w-aluminum nitride, Mn$_{\mathrm{Al}}$, charge -1, spin 5/2, about C3v symmetry, nucleus: Al with 4 N at 1.85 to 1.90 Å, 3.09 Å from the atom with the most spin, mean of 3 alike
functional: HSE06
remark: the isotropic part lacks core polarization
smallest-magnitude principal value of the ²⁷Al hyperfine tensor: 1.69 MHz
aluminum-27 A-tensor principal value ranked second by magnitude: 1.97 MHz
principal ²⁷Al hyperfine coupling of largest magnitude: 3.79 MHz

α-aluminum oxide in R$\bar{3}$c, no. 167, Cl$_{\mathrm{O}}$–Ca$_{\mathrm{Al}}$ pair, charge +2, spin 1, about C1 symmetry, nucleus: Al with 6 O at 1.80 to 2.11 Å, 5.9 Å from the atom with the most spin
functional: HSE06
remark: the isotropic part lacks core polarization
smallest-magnitude principal value of the ²⁷Al hyperfine tensor: -12.5 MHz
aluminum-27 A-tensor principal value ranked second by magnitude: -13.4 MHz
principal ²⁷Al hyperfine coupling of largest magnitude: -13.7 MHz